First-principles data

InGaZnO4 (P2/m), Ga-site Pt (Pt_{Ga}), Ga and Zn ordered in rows, charge 0, spin 1/2, about Cs symmetry, nucleus: In with 6 O at 2.14 to 2.23 Å, 3.64 Å from the atom with the most spin, mean of 2 alike | HSE06 | quadrupole coupling eQVzz/h of ¹¹⁵In: 164 MHz | field-gradient asymmetry η: 0.75 | net spin on the atom (in its Voronoi cell): 0.000 electrons
bixbyite In2O3 (Ia-3), Zn on In's site, charge 0, spin 1/2, on the In site with 6 O at a mean 2.19 Å, about C2 symmetry, nucleus: In with 6 O at 2.12 to 2.24 Å, 2.24 Å from the atom with the most spin, mean of 2 alike | r2SCAN on HSE06 geometries (remark: a lower, rearranged state exists) | quadrupole coupling eQVzz/h of ¹¹⁵In: 139 MHz | net spin on the atom (in its Voronoi cell): -0.003 electrons